First-principles data

NiP₄Si₃(102) surface in I4̄2m, #121
functional: HSE06, as a correction to r²SCAN+rVV10
HSE06 ionization potential of the most stable surface: 5.53 eV
HSE06 electron affinity: 4.63 eV